r2SCAN+D4 predicts that the point defect B_C (site 3 of 7) in silicon carbide (space group No. 8) (7.14% B-doped) has an electronic density of states near the Fermi level (within about 0.4 eV) of 0.034 states/eV per atom.